Computed values

formula & case & method & remark & result \\
\hline
Ru(0001), with a quarter layer of O in hcp hollows (2×2) & Cl atom (bonded to Ta; one of 2 alike) of intact adsorbed TaCl5, coverage 0.99 per nm² & RPBE ΔSCF on r2SCAN+rVV10 geometries & its lab check passed, but had no case like this & Cl 2p3/2 binding energy (referenced to the Fermi level, calibrated to one measured line) 197.97 eV \\
amorphous SiO$_2$ surface at a coverage of 4.1 OH per nm² & Cl atom (in Cl4HOSi2; bonded to Si; one of 4 alike) of the adsorbed product of the step O-Si(SiCl3)Cl2* + H2O → O-Si(SiCl3)Cl(OH)* + HCl (earlier: Si2Cl6 binds at O-H and loses Cl as HCl; SiCl3 = trichlorosilyl), areal coverage of 0.69 per square nanometer & HSE06 ΔSCF on r2SCAN+rVV10 geometries & its lab check passed, but had no case like this; one small patch, and a learned potential made the glass; the surface is metastable, as it has a lower form; the product may have lower forms & Cl 2p3/2 core-level binding energy (CLBE, from the surface's pre-adsorption vacuum level, aligned to one measured peak) 205.76 eV \\
silicon (100) surface (2×1) whose dimers each carry one hydrogen atom and one NH$_2$ group, with all the groups on the same side of the row & Cl atom (bonded to Si; Cl-Si 2.18 Å) of intact adsorbed SiH2Cl2, areal coverage of 0.85 per square nanometer & r2SCAN ΔSCF on r2SCAN+rVV10 geometries & its lab check passed, but had no case like this; at best metastable, as a reacted form is lower & Cl 2p3/2 core-level binding energy (CLBE, from the surface's pre-adsorption vacuum level, aligned to one measured peak) 202.73 eV \\